Calculated properties

## α-quartz SiO2, N_i, total spin moment of 1 μB in the -2 charge state and 0 μB in the -3 charge state, with a metastable structure in the -2 charge state
hybrid DFT (HSE06) results
remark: one charge is never the lowest (negative U); an unsure charge correction; such values missed their lab check
relaxation energy (charge -2, from the geometry of charge -3): 1.72 eV
relaxation energy (charge -3, from the geometry of charge -2): 2.41 eV